Calculated properties

ScAl (Pm-3m), B migration by the interstitial mechanism by PBEsol + harmonic transition-state theory on rescaled r2SCAN geometries and vibrations (remark: not checked against measurements; the whole cell distorts at a saddle, so it may depend much on the cell's size) => log10 diffusivity (m²/s, T = 100 °C) -15.1, log10 diffusivity (m²/s, T = 400 °C) -11.2, log10 diffusivity (m²/s, T = 800 °C) -9.4, activation energy for diffusion from the Arrhenius slope at 400 °C 0.65 eV, base-10 logarithm of the Arrhenius prefactor for diffusion in m²/s at 400 °C -6.4
hexagonal ZrB2 (P6/mmm), Mg_i migration by r2SCAN => magnetic moment of Mg in the lowest-energy state 0 μ_B, defect-induced volume change upon relaxation, lowest-energy state 26.1 Å3, nearest magnesium-boron separation in the lowest-energy state 2.08 angstrom, nearest magnesium-zirconium separation in the lowest-energy state 2.64 angstrom
cluster of 4 aluminum atoms on the otherwise adsorbate-free (110) face of rutile TiO2, lowest form found, unreacted with the surface by PBEsol (remark: the same calculation in r2SCAN+rVV10 missed its lab check; an atom lies within the surface; the lowest form lies wholly beneath the top layer; the intact adatom is only metastable; the program warned about an electronic state; depends on the slab's thickness) => binding energy per atom relative to isolated adatoms (positive = bound) -0.56 eV, dissociation energy for loss of one atom as an isolated adatom -0.93 eV
additional iridium atom in the amorphous MgAl2O4 matrix, charge +2, mean over cells' lowest sites by r2SCAN (remark: this method missed its lab check; a learned potential made the glass) => separation of the iridium atom from its closest neighbor 2.00 angstrom